Computed values

ωB97M-V/SMD//B3LYP-D4 predicts that the fifth transition state in the aqueous oxidation of the Ge-Si bond of Ge(OH)3-SiH3 (a cluster model of SiGe) by H2O2 with F⁻ (3 further explicit waters, etchant at 1 mol/L, its parts already together, multistep oxidation; at this point: Ge-O forms, O-O breaks and H transfer) has an intrinsic atomic orbital partial charge on the central germanium atom of 0.93 e, a charge of the departing Si atom in the intrinsic atomic orbital basis of 1.02 e and a forming-bond Ge–O Wiberg index of 0.32. ωB97M-V/SMD//B3LYP-D4 gives the intermediate in the aqueous cleavage of the Ge-Si bond of GeH(SiH3)2-SiH3 (a cluster model of SiGe) by F⁻ with NH4⁺ (3 further explicit waters, etchant at 1 mol/L, its parts already together, direct path with no adduct; at this point: with the bond broken and a new group on the center) an intrinsic atomic orbital partial charge on the central germanium atom of 0.49 e and a charge of the departing Si atom in the intrinsic atomic orbital basis of -0.26 e.